First-principles data

Task: estimate the PET-MAD-S 1.6 (machine-learned potential) result for orthorhombic LaZrCu (No. 63) (remark: without LO-TO splitting).
Answer: top zone-centre optical mode 179 1/cm

Q: What does DFT (PBEsol) give for monoclinic Ca2ScBiO6 (No. 14) (remark: without LO-TO splitting)?
A: The top zone-centre optical mode is 662 1/cm.

Q: What does DFT (PBEsol) give for tetragonal CaPt2Ga2 (No. 139) (remark: without LO-TO splitting)?
A: The top zone-centre optical mode is 206 1/cm.

Task: estimate the PET-OMat-S (machine-learned potential) result for orthorhombic Zr5FePt2 (No. 55) (remark: without LO-TO splitting).
Answer: top zone-centre optical mode 265 1/cm

Q: What does DFT (PBEsol) give for tetragonal CaCoF4 (No. 88) (remark: without LO-TO splitting)?
A: The top zone-centre optical mode is 464 1/cm.

Q: What does r2SCAN meta-GGA give for orthorhombic FeCoNi (No. 62) (remark: without LO-TO splitting)?
A: The top zone-centre optical mode is 278 1/cm.

Task: estimate the EAM (force field) result for tetragonal TaCoNi (No. 107) (remark: doubtful: it relaxed to a cell whose proportions differ from the given one's by over 8%; without LO-TO splitting).
Answer: top zone-centre optical mode 248 1/cm

Q: What does MACE-MPA-0 (machine-learned potential) give for monoclinic KAlTi2O6 (No. 15) (remark: without LO-TO splitting)?
A: The top zone-centre optical mode is 898 1/cm.

Q: What does PET-OMAD-S (machine-learned potential) give for CaAu2AgZn2 (P-3m1) (remark: without LO-TO splitting)?
A: The top zone-centre optical mode is 190 1/cm.

Q: What does PET-OMat-S (machine-learned potential) give for Ta4AuC2As (P-6m2) (remark: without LO-TO splitting)?
A: The top zone-centre optical mode is 653 1/cm.

Q: What does DFT (PBEsol) give for rhombohedral Co2Ni2Cu3 (No. 166) (remark: without LO-TO splitting)?
A: The top zone-centre optical mode is 301 1/cm.

Task: estimate the DFT (PBEsol) result for tetragonal Hf2Au3 (No. 129) (remark: without LO-TO splitting).
Answer: top zone-centre optical mode 167 1/cm